DFT results

spinel-type K2CdC4N4 by PBE+D3 => calculated energy band gap 6.0 eV
cubic PbCsCl3 (Pm-3m) by r2SCAN+rVV10 => isotropic shear modulus 11.0 GPa, isotropic Young's modulus 29.1 GPa, Poisson coefficient ν in the isotropic approximation 0.318, elastic stiffness c11 63.1 GPa, elastic stiffness c12 8.4 GPa, elastic stiffness c13 8.4 GPa [experiment: shear modulus = 5.67 GPa (cubic perovskite, 323 K, Hill average of single-crystal constants, pulse ultrasonic elastic constants), Poisson's ratio = 0.373 (cubic perovskite, single crystal, 323 K, isotropic Hill average from single-crystal elastic constants, ultrasonic pulse)]
CrB-type NiB by DFT (PBEsol) => ΔHf -0.3 eV atom⁻¹ [experiment: formation enthalpy = -46.4 kJ/mol (orthorhombic, 298 K)]
chalcopyrite ZnSnAs2 (I-42d) by RPBE => ΔHf -0.2 eV atom⁻¹ [experiment: formation enthalpy = -58.6 kJ/mol, or -0.152 eV/atom]
hexagonal Ti3GeC2 (P63/mmc) by revPBE => net magnetic moment μ 0.0 μB/atom
mixed-valence perovskite AuCsI3 by PBE+D3 => ΔHf -0.7 eV atom⁻¹
Mn3O4 (I41/amd) by rev-vdW-DF2 => ΔHf -1.7 eV atom⁻¹ [experiment: formation enthalpy = -1386.6 kJ/mol (298 K)]
orthorhombic Sb2Se3 (Pnma) by revPBE+D3 => static εr 90 [experiment: static permittivity = 110 (at 10 GHz, approximate)]